Computed values

Crystal	Space group	Functional	Remark	Total magnetic moment per atom [μB/atom]
FeSbO4	I41md, tetragonal	HSE06 hybrid DFT	-	0.0
FeCo2Ni	P4/mmm, tetragonal	r2SCAN meta-GGA	-	1.8
CsTi3InSn4	P6/mmm, hexagonal	r²SCAN+rVV10	the magnetic order is undecided	0.0
Sr2GaTaO6	I4/m, tetragonal	r2SCAN meta-GGA	-	0.0